Within PET-OMat-S (machine-learned potential), Ti₄Ta₂HfVSi₈ [Cmmm] is found to have an incompressibility of 142 GPa. WGeSi [I4mm] was studied in SevenNet-l3i5 (machine-learned potential), where its incompressibility equals 216 GPa. Within PBEsol, Cs₂ScTlCl₆ [Fm3̄m] is found to have an incompressibility of 22 GPa. Within MACE-MPA-0 (machine-learned potential), In2Ga2PAs2Sb [Pmm2] is found to have an incompressibility of 54 GPa.